Formula & Symmetry & Case & Method & Result \\
\hline
rhombohedral CrNb$_{3}$(PO$_{4}$)$_{6}$ & R3 & at a temperature of 300 K & r2SCAN+U & κ$_{L}$ ∥ a (within one 100 nm grain) 1.8 W/m-K; κ$_{L}$ along b in a single 100 nm grain 1.8 W/m-K; lattice thermal conductivity κ$_{L}$ of an individual 100 nm crystallite along the c axis 1.6 W/m-K \\
orthorhombic KV(HPO$_{3}$)$_{2}$ & Cmc2$_{1}$ & at a temperature of 300 K & r2SCAN+U & lattice thermal conductivity κ$_{L}$ of an individual 100 nm crystallite along the c axis 0.58 W/m-K \\
rhombohedral Mg$_{3}$Si$_{9}$B$_{36}$C & R3m & at a temperature of 300 K & r2SCAN & κ$_{L}$ ∥ a (within one 100 nm grain) 2.4 W/m-K; κ$_{L}$ along b in a single 100 nm grain 2.4 W/m-K; lattice thermal conductivity κ$_{L}$ of an individual 100 nm crystallite along the c axis 1.9 W/m-K \\
Y3VO5(OH)3 & P21/m & at 300 K & r2SCAN+U & κ$_{L}$ ∥ a (within one 100 nm grain) 3.4 W/m-K; κ$_{L}$ along b in a single 100 nm grain 2.4 W/m-K; lattice thermal conductivity κ$_{L}$ of an individual 100 nm crystallite along the c axis 2.8 W/m-K \\